First-principles data

With DFT (PBEsol), we obtain for a silver-for-rhodium substitution in tetragonal Hf3FeRh2 [#123] (1 out of 8) a density of states within about 0.4 eV of the Fermi level of 0.772 states/eV per atom, a spin polarisation near the Fermi level of 11.18 % and a largest spin moment on one atom of 0.787 μB.
Calculations on O substituting for N (next to 3 Mg, 2 Ta and 1 Ti) in Mg4Ta3TiN8 [R-3m] (1 in 16) with OFR2 (remark: doubtful: it includes the strain energy of another functional's geometry) yield a substitution energy of -1.8 eV.
Calculations on an aluminum-for-tantalum substitution in wolframite-type ScTaO4 (1 out of 4) with MACE-MPA-0 (machine-learned potential) yield a substitution energy of 5.4 eV.
With v2-sregTM, we obtain for monoclinic FeSbSe(010) [#14] (film 12.1 angstroms in thickness) an ionization potential of 4.7 eV.
With r2SCAN+SOC, we obtain for hexagonal TaWGe(10-10) [#189] (film 12.2 angstroms in thickness) (remark: doubtful: it includes the strain energy of another functional's geometry) a surface energy of 2.5 J/m².
With SevenNet-0 (machine-learned potential), we obtain for an aluminum-for-zinc substitution in hexagonal NaZnP [#194] (1 out of 8) a substitution energy of 0.0 eV.
Calculations on imiterite Ag2HgS2(100) (film 11.6 angstroms in thickness) with r2SCAN meta-GGA yield an ionization potential of 5.8 eV.
Calculations on the (001) surface of Y3Ge2Si2 [C2/m] (6.7 Å film) with PET-OMat-S (machine-learned potential) yield a surface energy of 0.9 J/m².